Simulation summary

the study of a defect (r2SCAN+rVV10, against HSE06's band edges) run on MgHg2CdS4 (I-42m), point defect H_i finished: defect formation energy at mid-gap under the most favorable growth conditions = 0.78 eV
the study of a defect (r2SCAN, against HSE06's band edges) run on SrTe3O8 (P4_2/m), point defect Ti_Te finished: defect formation energy at mid-gap under the most favorable growth conditions = 1.64 eV
the study of a defect (r2SCAN+rVV10, against HSE06's band edges) run on uzonite (tetraarsenic pentasulfide), point defect Bi_As finished: defect formation energy at mid-gap under the most favorable growth conditions = 0.48 eV
the study of a defect (r2SCAN+rVV10, against HSE06's band edges) run on MgHg2S3 (Imm2), point defect Be_i finished: defect formation energy at mid-gap under the most favorable growth conditions = 0.89 eV, interstitial E_f at EF = Eg/2 (elemental chemical potential) = -1.10 eV
the study of a defect (r2SCAN+rVV10, against HSE06's band edges) run on MgHg2Cd2Se5 (I-4m2), interstitial N finished: defect formation energy at mid-gap under the most favorable growth conditions = 3.95 eV, interstitial E_f at EF = Eg/2 (elemental chemical potential) = 2.92 eV
the study of a defect (r2SCAN, against HSE06's band edges) run on InGa3O6 (P-1), point defect Ag_i finished: defect formation energy at mid-gap under the most favorable growth conditions = 2.58 eV, Ag_i formation energy (EF at midgap, elemental Ag reference) = 2.58 eV
the study of a defect (r2SCAN, against HSE06's band edges) run on Ca3MoO6 (R-3), point defect Fe_i finished: defect formation energy at mid-gap under the most favorable growth conditions = -0.55 eV, interstitial E_f at EF = Eg/2 (elemental chemical potential) = -0.55 eV
the study of a defect (r2SCAN, against HSE06's band edges) run on Ca5Ga6O14 (Cmc2_1), point defect Li_i finished: defect formation energy at mid-gap under the most favorable growth conditions = -0.43 eV, interstitial E_f at EF = Eg/2 (elemental chemical potential) = -2.03 eV
the study of a defect (r2SCAN, against HSE06's band edges) run on Zr6O11 (Pmm2), point defect F_i finished: defect formation energy at mid-gap under the most favorable growth conditions = -1.04 eV, interstitial E_f at EF = Eg/2 (elemental chemical potential) = -6.00 eV
the study of a defect (r2SCAN, against HSE06's band edges) run on stannite-type CuZn2InS4, point defect P_S finished: defect formation energy at mid-gap under the most favorable growth conditions = 0.99 eV
the study of a defect (r2SCAN+rVV10, against HSE06's band edges, with one trapped carrier's self-interaction removed) run on CuAu-ordered InAlAs2 (P-4m2), point defect Ge_As finished: defect formation energy at mid-gap under the most favorable growth conditions = 0.74 eV
the study of a defect (r2SCAN, against HSE06's band edges) run on AgCdGaTe3 (I-42d), point defect Zn_Ga finished: defect formation energy at mid-gap under the most favorable growth conditions = 0.08 eV
the study of a defect (r2SCAN+rVV10, against HSE06's band edges) run on In3GaSb4 (I-42m), point defect C_i finished: defect formation energy at mid-gap under the most favorable growth conditions = 4.31 eV, interstitial E_f at EF = Eg/2 (elemental chemical potential) = 4.31 eV
the study of a defect (r2SCAN, against HSE06's band edges) run on Ba6Ge2O (P2_1/c), point defect Zn_i finished: defect formation energy at mid-gap under the most favorable growth conditions = 0.77 eV, interstitial E_f at EF = Eg/2 (elemental chemical potential) = 0.32 eV
the study of a defect (r2SCAN, against HSE06's band edges) run on BaTi5O11 (P21/c), interstitial Ta finished: defect formation energy at mid-gap under the most favorable growth conditions = -6.01 eV
the study of a defect (r2SCAN+rVV10, against HSE06's band edges, with one trapped carrier's self-interaction removed) run on Mg4TeSe2S (P-4m2), point defect Na_Mg finished: defect formation energy at mid-gap under the most favorable growth conditions = 0.66 eV